Calculated properties

F on O's site in amorphous InGaZnO4 of low density (5.53 g/cm³), at an O site originally bonded to Ga at 1.90 Å, In at 2.25 Å, In at 2.25 Å, In at 2.32 Å; DFT (r2SCAN) (remark: a learned potential made the glass; not checked against measurements; one site in one model; includes a lasting rearrangement of the glass; a lower form of another sort isn't counted); trap depth E_c − E_t (1+/1-): -1.18 eV
(O2)_i in amorphous In–Ga–Zn–O (In:Ga:Zn = 4:1:1), at a site next to a void, relaxing in charge state 0 to triplet O2 with one O–In bond of 2.49 Å and the other O not bonded to any metal; hybrid DFT (HSE06) (remark: a learned potential made the glass; not checked against measurements, and a related check on crystals missed; one site in one model; includes a lasting rearrangement of the glass); trap depth E_c − E_t (0/1-): 0.63 eV; trap depth E_c − E_t (1-/2-): 0.59 eV
F on O's site in amorphous In-Zn oxide (In:Zn = 2:1), mean over sites; DFT (r2SCAN) (remark: a learned potential made the glass; not checked against measurements; only 8 of 16 sites gave a value; some sites trap no further electrons; some of its traps are shallow in r2SCAN, and may ionise in a larger cell); trap depth E_c − E_t (1+/1-): -1.26 eV
a-In-Ga-Zn-O (In:Ga:Zn = 3:1:1) containing an O_i defect, site-averaged; HISS (remark: a learned potential made the glass; not checked against measurements, and a related check on crystals missed); trap depth E_c − E_t (0/2-): 1.02 eV; trap level E_t − E_v (0/2-): 2.10 eV
gallium on the boron site in freestanding monolayer h-BN; rev-vdW-DF2 (remark: the conduction band edge is a weakly bound state; such values missed their lab check); trap depth E_c − E_t (0/1-): 0.84 eV
substitutional N at the O site in a-InGaZnO with In:Ga:Zn = 1:3:2, original O-site coordination: Ga, Zn and In at 1.84, 1.88 and 2.22 Å, respectively; DFT (r2SCAN) (remark: a learned potential made the glass; not checked against measurements, and a related check on crystals missed; the RPA puts such levels lower in energy; one site in one model); trap depth E_c − E_t (1+/1-): 1.31 eV